| Formula | Symmetry | Functional | Result |
|---|---|---|---|
| tetragonal barium iridium gallium silicide BaIr₂GaSi | P4/nmm, tetragonal | DFT (r2SCAN) | average atomic basin volume of barium from Bader analysis 22.0 Å^3; average atomic basin volume of iridium from Bader analysis 23.6 Å^3; average atomic basin volume of gallium from Bader analysis 14.0 Å^3; average atomic basin volume of silicon from Bader analysis 12.5 Å^3 |
| orthorhombic Ti-Ir-Pt compound Ti₂IrPt | Cmmm, orthorhombic | DFT (r2SCAN) | average atomic basin volume of titanium from Bader analysis 9.4 Å^3; average atomic basin volume of iridium from Bader analysis 21.1 Å^3; average atomic basin volume of platinum from Bader analysis 20.6 Å^3 |